Simulation summary

| Compound | Space group | System | Theory | Remark | Result |
|---|---|---|---|---|---|
| 4H-silicon carbide | P63mc | (V_{Si}–O_{C}) defect complex, 4H polytype, charge 0, spin 1, on the hexagonal site of C and the quasi-cubic site of Si, about Cs symmetry, nucleus: C with 3 Si at 1.82 to 1.84 Å, with the most spin, mean of 2 alike | HSE06 | - | isotropic ¹³C hyperfine coupling constant 62.8 MHz; ¹³C anisotropic hyperfine parameter b (A∥ = a + 2b) 24.8 MHz; spin density integrated over the atom's Voronoi cell 0.575 electrons; integrated s spin density inside the atomic PAW sphere 0.027 electrons; N_p↑ − N_p↓ in the atom's PAW sphere 0.284 electrons |
| C | Fd-3m | vacancy of C next to a vacancy of C, charge 0, spin 1, about C2 symmetry, nucleus: C with 4 C at 1.54 to 1.57 Å, 3.86 Å from the atom with the most spin, mean of 2 alike | DD-PBE0 on HSE06 geometries | the ground state is unsure; may be spin-contaminated | isotropic ¹³C hyperfine coupling constant 11.2 MHz; ¹³C anisotropic hyperfine parameter b (A∥ = a + 2b) 1.74 MHz; spin density integrated over the atom's Voronoi cell 0.026 electrons |